[DFT-r2SCAN] 2H-WSe2 (space group P63/mmc), Mo on W's site next to P on Se's site, 2H polytype, at the measured lattice, charge -1, Cs symmetry: mean P–W distance (defect P to 2 W neighbours) = 2.430 Å, total magnetic moment (spin contribution) = 0 μB